{"compound": "YPdRuO5", "space_group": "P21/c", "method": "HSE", "calculated min. direct gap [eV]": 1.67, "mass per unit volume [g/cm3]": 6.60}
{"compound": "tetragonal K2PdH4", "space_group": "I4/mmm", "method": "HSE", "calculated min. direct gap [eV]": 3.91}